* SrAgBiSe<sub>3</sub> (space group P2<sub>1</sub>/m): HSE theoretical widest gap near the Fermi level 1.547 eV, theoretical gap between filled and empty levels 1.547 eV